DFT results

formula  space group  theory  result
GaSrGe  No. 187  DFT-r2SCAN  share of sunlight that a flat surface absorbs 54 %; plasmonic quality −ε1/ε2 at 300 nm 0.12; reflectance at 300 nm 46 %; transmittance of daylight through a film 10 nm thick 35 %
Li2RhPb  F-43m  DFT-r2SCAN  share of sunlight that a flat surface absorbs 31 %; plasmonic quality −ε1/ε2 at 633 nm 0.80; reflectance at 633 nm 63 %; transmittance of daylight through a film 10 nm thick 43 %; contrast of the reflectance between polarisations at 633 nm 0 points; ratio of the second-greatest to the greatest of the three principal plasma energies 1
Sn7Sc2  No. 119  DFT-r2SCAN  share of sunlight that a flat surface absorbs 25 %; plasmonic quality −ε1/ε2 at 633 nm 0.76; reflectance at 633 nm 73 %; transmittance of daylight through a film 10 nm thick 19 %; contrast of the reflectance between polarisations at 633 nm 2 points; ratio of the second-greatest to the greatest of the three principal plasma energies 1
Bi4CuCa2Li  No. 115  r2SCAN+rVV10  share of sunlight that a flat surface absorbs 35 %; plasmonic quality −ε1/ε2 at 633 nm 1.35; reflectance at 633 nm 65 %; transmittance of daylight through a film 10 nm thick 65 %; contrast of the reflectance between polarisations at 633 nm 49 points